Q: What does r²SCAN+rVV10 give for a single Ni adatom on a free-standing 2H MoS2 monolayer with 2% in-plane biaxial compression (remark: not checked against measurements)?
A: The binding energy of the free neutral atom to the sheet (positive if bound) is 3.19 eV.

Task: estimate the r²SCAN+rVV10 result for (Mg, W)-codoped AlN in the rocksalt structure (25% and 8.33% of cation sites, respectively) (stress-free, one quasi-random Al32Mg12W4N48 cell).
Answer: cell volume normalised by the number of cation sites 17.71 Å^3

Task: estimate the HSE06//r²SCAN+rVV10 result for the removal of one surface atom as SiF4(g) on initially clean, siloxane-terminated α-quartz SiO2(0001) with 3.5 O/nm² replaced by F (2 F per O) (1.44 nm² cell) (remark: not checked against measurements; a rebuilt layer, which a real surface needn't reach; an upper bound).
Answer: E_removal (easiest site found, any ligands from the surface) 4.01 eV

Q: What does LAK on r²SCAN geometries give for an O atom (bonded to 2 In and 2 Zn; 3.23 Å from the defect) at an O vacancy (charge 0; the missing O was bonded to 1 In and 3 Zn; nearest metals In at 1.7 Å, Zn at 1.8 Å, Zn at 2.1 Å, Zn at 2.5 Å and In at 3.3 Å) in amorphous In-Zn oxide (In:Zn = 1:3) (remark: such values missed their lab check; a learned potential made the glass; it may ionize in a larger cell; the sign means little, as η is near 1)?
A: The ¹⁷O quadrupole coupling constant (C_Q) is 2.09 MHz.

Task: estimate the HSE06 result for an O vacancy near the interfaces of ZrO2 over SiO2 on Si(001) (2.3 Å into the amorphous SiO2 from interface 3, the second interface of SiO2 with ZrO2, at a site bonded to 2 Si, Fermi level at the VBM of Si, against O2 molecules) (remark: one site in one model; not converged with the cell's size; not checked against measurements).
Answer: formation energy for a defect charge of +1 6.58 eV

Q: What does r2SCAN give for an O atom (bonded to 1 In, 1 Ga and 1 Zn; 2.91 Å from the defect) at an O vacancy (charge +2; the missing O was bonded to 1 Ga and 2 Zn; nearest metals Zn at 2.3 Å, Zn at 2.4 Å, Ga at 2.5 Å, Zn at 2.9 Å and Ga at 3.0 Å) in amorphous In-Ga-Zn oxide (In:Ga:Zn = 1:3:6) (remark: such values missed their lab check; a learned potential made the glass)?
A: The ¹⁷O quadrupole coupling constant (C_Q) is 5.68 MHz and the EFG tensor asymmetry is 0.79.

Q: What does HSE06 give for Re on Ga's site in InGaZnO4 [P2/m] (Ga and Zn ordered in rows, charge +2, spin 1, about Cs symmetry, nucleus: Zn with 4 O at 1.93 to 2.07 Å, 3.29 Å from the atom with the most spin, mean of 2 alike) (remark: the isotropic part lacks core polarization)?
A: The ⁶⁷Zn A-tensor principal value closest to zero is 4.93 MHz, the ⁶⁷Zn HFC tensor eigenvalue of intermediate magnitude is 5.05 MHz and the ⁶⁷Zn A-tensor principal value (largest by magnitude) is 5.74 MHz.

Task: estimate the r2SCAN result for the 10 O atoms (those within 4 Å of the defect) at an O vacancy (charge 0; the missing O was bonded to 2 Ga and 1 Zn; nearest metals Ga at 1.4 Å, Ga at 1.6 Å, Zn at 2.3 Å, Ga at 2.8 Å and Ga at 3.2 Å) in amorphous gallium-zinc oxide (5:1 Ga:Zn) (remark: not checked against measurements; a learned potential made the glass).
Answer: mean O 1s binding energy shift in the initial-state approximation, relative to the same atoms without the defect 0.04 eV

Task: estimate the r²SCAN+rVV10//rev-vdW-DF2 result for IrCl(CO)3* → IrCl(CO)2* + CO* on NH-precovered Ir(111) (5.8 NH/nm²) (1.03 nm² cell) (remark: the same calculation in rev-vdW-DF2 missed its lab check on clean surfaces' barriers; a bond is so stretched that an adsorbate may be little more than its pieces; the layer rearranges into a higher form than its reference, and a lower one may exist).
Answer: E_a from the adsorbed reactant 0.26 eV

Task: estimate the LDA on r²SCAN+rVV10 geometries result for a suspended 6-cation-layer-thick TiO2 membrane cut parallel to the (101) plane of anatase (I41/amd) (2×1 cell, bare, doped with 1 Ce for Ti per 39 Å² cell, dopants in the second cation layer) (remark: not checked against measurements).
Answer: solution energy (taking up fluorite CeO2 and giving off rutile TiO2) 1.847 eV per Ce and doping-induced change in the vacuum level difference (dopant-side surface minus opposite surface) 0.00 eV

Task: estimate the RPBE on r²SCAN geometries result for an extra Ga atom in amorphous TiSi (relaxed from the largest voids, mean over sites) (remark: not checked against measurements; a learned potential made the glass).
Answer: solution energy with bulk gallium as the reference state 0.64 eV

Q: What does HSE06 give for H interstitial near the o-HfO2(100)/a-SiO2 interface (1.8 Å into the amorphous SiO2 from interface 1, bonded to 1 O at charge +1, bonded to 1 Si at charge -1, Fermi level at the VBM of orthorhombic HfO2, against H2 molecules) (remark: one site in one model; not checked against measurements)?
A: The formation energy for a defect charge of +1 is -3.37 eV and the formation energy for a defect charge of -1 is 4.04 eV.

Q: What does r2SCAN give for B on Ga's site next to Mn on Ga's site in wurtzite GaN [P63mc] (charge 0, C1 symmetry, local vibrational mode: the 4th highest of 9, mostly of atoms other than the defect's B, in a phonon gap) (remark: its lab check passed, but had no case like this)?
A: The harmonic frequency is 511 cm^-1 and the harmonic vibrational frequency with the defect's ¹¹B replaced by ¹⁰B is 512 cm^-1.

Task: estimate the r²SCAN-D4//ωB97X-D3(BJ) result for the gas-phase ligand exchange Mo(CH3)2Cl2 + Al(CH3)3 → Mo(CH3)3Cl + Al(CH3)2Cl (remark: not checked against measurements).
Answer: enthalpy change from reactants to products at 298 K -28.1 kJ mol⁻¹

Task: estimate the HSE06 result for Li substituting for Al (LiAl) in AlN (aluminum nitride) (charge -1, spin 1/2, about C3v symmetry, nucleus: Al with 4 N at 1.82 to 1.92 Å, 3.77 Å from the atom with the most spin, mean of 6 alike) (remark: the isotropic part lacks core polarization).
Answer: isotropic hyperfine parameter a for ²⁷Al -1.39 MHz and ²⁷Al anisotropic hyperfine constant b (A∥ = a + 2b) 0.33 MHz

Q: What does HSE06 give for a W–vacancy defect pair (WHf–VHf) in monoclinic hafnium oxide (net spin 1 μB at charge +1 and 0 μB at charge 0, in a metastable form at charge 0) (remark: one charge is never the lowest (negative U); such values missed their lab check)?
A: The emission linewidth at 0 K for electron capture by the +1 charge state is 0.58 eV.